## hexagonal HfN2Nb [P-6m2]
PBEsol results
volume: 11.1 Å^3/atom